barium copper uranium selenide (Ba2Cu4USe6) [P21/c] / DFT-r2SCAN / U spin moment magnitude (with SOC) 1.91 Bohr magnetons / total spin magnetization with SOC 1.90 μB per formula unit
FePt<sub>9</sub>Al<sub>2</sub> [#123] / r2SCAN with spin–orbit coupling / magnetocrystalline anisotropy energy per unit volume 0.62 MJ/m³ / magnetic anisotropy energy (MAE) 0.68 meV per magnetic atom
Mg<sub>3</sub>Au<sub>2</sub> [#139] / DFT-r2SCAN / Fermi-level density of states g(E<sub>F</sub>) in the presence of SOC 0.28 per eV per atom
Sr<sub>2</sub>ZnBiSb [#11] / r2SCAN+rVV10 / reflectance at 450 nm 45 % / reflectance at 550 nm 43 % / reflectance at 633 nm 39 % / reflectance at 650 nm 38 %